Simulation summary

crystal  symmetry  case  functional  remark  result
wurtzite AlN with Mg on 8.33% of the cation sites and O on 8.33% of the anion sites  -  stress-free, one quasi-random Al44Mg4N44O4 cell  LDA  -  static permittivity perpendicular to c (at fixed strain) 7.95; static permittivity along c (at fixed strain) 9.63
zinc-blende aluminum phosphide  F-43m  B incorporated on the Al sublattice (B$_{Al}$), with 1 × 10²⁰ cm⁻³ of charge-neutral defects  PBEsol (partly with r2SCAN force constants) + T-matrix and Boltzmann transport  the same calculation in r2SCAN missed its lab check  mean phonon-defect scattering rate from the mass change alone (1 THz) 0.015 ns⁻¹; mean phonon-defect scattering rate from the mass change alone (1.5 THz) 0.080 ns⁻¹; mean phonon-defect scattering rate from the mass change alone (2 THz) 0.29 ns⁻¹; mean phonon-defect scattering rate from the mass change alone (3 THz) 2.5 ns⁻¹; mean phonon-defect scattering rate from the mass change alone (4 THz) 13 ns⁻¹; mean phonon-defect scattering rate from the mass change alone (6 THz) 47 ns⁻¹
a-InGaZnO (In:Ga:Zn = 1:3:6)  -  O atom (neighbours Ga at 1.79 Å (which has 4 O), Zn at 1.96 Å (3 O), In at 2.14 Å (5 O); 2.43 Å from the defect) at interstitial H (charge -1; as H on metal; nearest metals Zn at 1.7 Å, In at 1.8 Å, In at 2.7 Å, Zn at 3.3 Å and In at 3.4 Å)  r2SCAN ΔSCF  not checked against measurements; a learned potential made the glass; usually not the lowest form at this charge; without the cell's charged background, about 0.2 eV higher per unit of positive charge  core-level O 1s binding-energy shift (relative to its element's mean in the defect-free film) -0.30 eV
amorphous HfO$_2$ surface with an OH density of 6.7 nm⁻²  -  reaction O-H* + Hf(NEtMe)4 → O-Hf(NEtMe)3* + HNEtMe (Hf(NEtMe)4 = tetrakis(ethylmethylamido)hafnium) at a full inhibitor layer of bis(dimethylamino)dimethylsilane (bound by SiMe2(NMe2)2 + H* → SiC4H12N* + C2H7N; 1.7 per nm²), less one molecule per cell,, 1.19 nm² supercell, gas pressure 10 Pa  transition-state theory on rev-vdW-DF2//r2SCAN+rVV10  not checked against measurements; crowded by its periodic images; one patch of a glass that a learned potential made; other bonds change too; with estimated vibrations  log10 of the net rate per site in s⁻¹, ignoring competing reactions (150 °C) 4.1; log10 of the net rate per site in s⁻¹, ignoring competing reactions (250 °C) 2.8; log10 of the net rate per site in s⁻¹, ignoring competing reactions (350 °C) 1.2